Q: What does SevenNet-l3i5 (machine-learned potential) give for a (010)-oriented surface of IrPTe (Pmn2_1, #31) (9.8 Å film)?
A: The surface energy is 1.0 J/m².

Task: estimate the N12 result for the (311) surface of USi3 (Pm-3m) (12.0 Å film) (remark: doubtful: it includes the strain energy of another functional's geometry).
Answer: surface energy 2.3 J/m²

Q: What does HSE06 hybrid DFT give for a (110)-oriented surface of ordered Hf1.5Zr0.5Pd (P4mm, #99) (4.6 Å film) (remark: doubtful: it includes the strain energy of another functional's geometry)?
A: The surface energy is 1.9 J/m².

Q: What does HISS+SOC give for the (010) surface of GaNbO4 (P2/c) (5.6 Å film) (remark: doubtful: it includes the strain energy of another functional's geometry)?
A: The surface energy is 0.6 J/m².

Task: estimate the DFT-LDA result for a (10-10)-oriented surface of CaMgPt2Al2 (P-3m1, #164) (11.4 Å film) (remark: doubtful: it includes the strain energy of another functional's geometry).
Answer: surface energy 1.8 J/m²

Q: What does HSE06 hybrid DFT give for a (101)-oriented surface of AuCu (I4_1/amd, #141) (10.3 Å film) (remark: doubtful: it includes the strain energy of another functional's geometry)?
A: The surface energy is 1.3 J/m².

Task: estimate the DFT (PBEsol) result for a (100)-oriented surface of ThCr2Si2-type SrRh2As2 (4.0 Å film).
Answer: surface energy 1.1 J/m²

Task: estimate the DFT (PBEsol) result for a (010)-oriented surface of ZrWMoN2 (Cc, #9) (7.8 Å film).
Answer: surface energy 2.6 J/m²

Q: What does DFT (PBEsol) give for a (11-20)-oriented surface of Si5C3 (P3m1, #156) (6.3 Å film)?
A: The surface energy is 1.6 J/m².

Task: estimate the optB88-vdW result for a (110)-oriented surface of VW2Si6 (I4/mmm, #139) (6.7 Å film) (remark: doubtful: it includes the strain energy of another functional's geometry).
Answer: surface energy 2.3 J/m²

Task: estimate the HSE06 hybrid DFT result for the (100) surface of CaZrP (P4/nmm) (14.4 Å film) (remark: doubtful: it includes the strain energy of another functional's geometry).
Answer: surface energy 1.2 J/m²

Q: What does r2SCAN meta-GGA give for a (110)-oriented surface of RuRh2Pt (P4mm, #99) (3.8 Å film)?
A: The surface energy is 2.6 J/m².